We ran r2SCAN meta-GGA on ZrCrSi (Pnma, no. 62) and found that its shear modulus is 90 GPa and its Young's modulus is 217 GPa.
When Fe14CoAl (Cmmm, no. 65) is calculated with r2SCAN meta-GGA, the shear modulus is 79 GPa and the Young's modulus is 206 GPa.
We ran r2SCAN meta-GGA on Y2CoC (Immm, no. 71) and found that its density is 5.04 g/cm³, its energy above competing phases is 41 meV/atom, its cohesive energy is 5.44 eV/atom and its states at Fermi level is 0.60 per eV per atom.
When a ReCoBe(010) slab (Imma, no. 74) is calculated with r2SCAN meta-GGA, the surface energy is 3.0 J/m².
We ran r2SCAN meta-GGA on K2HfF6 (Fm-3m) and found that its volume is 17 Å³ per atom.
When Li3SbO4 (P2/c) is calculated with diffusion Monte Carlo on cohesion (with LDA's fixed nodes), the cohesive energy by diffusion Monte Carlo is 4.41 eV per atom.
When Sc3Fe2Si3 (Cmcm) is calculated with r2SCAN meta-GGA, the largest atomic moment is 1.81 μB, the magnetisation is 0.00 T, the size of the spin polarisation at Fermi level is 0.00 % and the lead of parallel spins over the best other order is -85 meV per magnetic atom.
We ran HSE06 hybrid DFT on Na2MnGeS4 (I-4, no. 82) and found that its volume is 24 Å³ per atom.
When barite (BaSO4) is calculated with HSE06 hybrid DFT, the calculated band gap is 8.1 eV.
We ran r2SCAN meta-GGA on Ti3Co5 (Im-3m) and found that its density is 7.22 g/cm³, its energy above competing phases is 64 meV/atom, its cohesive energy is 4.95 eV/atom and its states at Fermi level is 0.65 per eV per atom.
When Mg2Ni2H5 (P4/mmm, no. 123) is calculated with DFT (PBEsol), the formation energy is -0.3 eV per atom.
We ran r2SCAN meta-GGA on VSn2 (Fddd) and found that its bulk modulus is 68 GPa.
When trirutile-type Bi2MgO6 is calculated with r2SCAN meta-GGA, the formation energy is -1.4 eV per atom.
We ran r2SCAN+rVV10 on BaSc2Te4 (Pnma, no. 62) and found that its shear modulus is 27 GPa and its Young's modulus is 68 GPa.
When BaMg2F6 (P4/mmm, no. 123) is calculated with r2SCAN meta-GGA, the net magnetic moment is 0.0 μB per atom.
We ran r2SCAN meta-GGA on a LuSc(BO3)2(10-10) slab (R-3, no. 148) and found that its surface energy is 1.2 J/m².